Computed values

Crystal & Space group & Case & Functional & WF [eV] \\
\hline
hexagonal magnesium nickel silicide (Mg$_{2}$NiSi) & P6$_{3}$/mmc, hexagonal & (0001)-oriented surface, spin-paired calculation & r2SCAN & 2.51 \\
Pt5AgP & P4/mmm & (112) surface & r2SCAN & 5.35 \\